Simulation summary

r²SCAN on HSE06 geometries gives Zn on Al's site next to Zn on Al's site in wurtzite AlN in P63mc (charge 0, spin 1, about Cs symmetry, nucleus: N with 3 Al at 1.85 to 1.89 Å and 1 Zn at 1.97 Å, 3.24 Å from the atom with the most spin, mean of 2 alike) (remark: sensitive to the k-mesh; in a test radical the isotropic part was over 25% off the all-electron value) an isotropic ¹⁴N hyperfine coupling a of 2.25 MHz and an axial ¹⁴N hyperfine coupling b (A∥ = a + 2b) of 1.80 MHz.
DD-PBE0 on HSE06 geometries predicts that N_B–V_B in hexagonal BN (at the measured lattice, charge -2, spin 1/2, about C1 symmetry, nucleus: N with 3 N at 1.29 to 1.42 Å, part of the defect and with the most spin) has an isotropic ¹⁴N hyperfine coupling a of 33.5 MHz, an axial ¹⁴N hyperfine coupling b (A∥ = a + 2b) of 26.5 MHz, a quadrupole coupling eQVzz/h of ¹⁴N of -6.05 MHz and a net spin on the atom (in its Voronoi cell) of 0.387 electrons.
r²SCAN on HSE06 geometries gives B_Ga–Mn_Ga in GaN (charge -1, spin 5/2, about C1 symmetry, nucleus: N with 3 Ga at 1.91 Å and 1 Mn at 2.08 Å, 2.08 Å from the atom with the most spin) (remark: in a test radical the isotropic part was over 25% off the all-electron value) an isotropic ¹⁴N hyperfine coupling a of 2.66 MHz and an axial ¹⁴N hyperfine coupling b (A∥ = a + 2b) of 0.39 MHz.